{"formula": "amorphous Co81Hf10Ta9", "xc": "DFT-r2SCAN", "remark": "a learned potential made the glass", "mass density (ρ) [g cm⁻³]": 10.92, "average coordination number Z": 12.6, "mean bond length ⟨d⟩ [Å]": 2.606, "formation energy [eV per atom]": -0.00569}
{"formula": "glassy Fe₅₇Co₃₂B₁₁", "xc": "DFT-r2SCAN", "remark": "a learned potential made the glass", "mass density (ρ) [g cm⁻³]": 7.862, "average coordination number Z": 12.4, "mean bond length ⟨d⟩ [Å]": 2.500, "formation energy [eV per atom]": 0.0415}
{"formula": "In₂O₃-ZrO₂-WO₃ glass (molar ratio 37:35.6:27.4)", "xc": "r2SCAN+rVV10", "remark": "a learned potential made the glass", "mass density (ρ) [g cm⁻³]": 6.478, "E [GPa]": 97.1, "mean coordination of the cations": 5.76, "mean bond length ⟨d⟩ [Å]": 2.090, "formation energy [eV per atom]": -2.40}
{"formula": "amorphous Sb35Se33S32", "xc": "r2SCAN+rVV10", "remark": "a learned potential made the glass", "mass density (ρ) [g cm⁻³]": 4.539, "E [GPa]": 18.8, "mean bond length ⟨d⟩ [Å]": 2.547, "formation energy [eV per atom]": -0.150}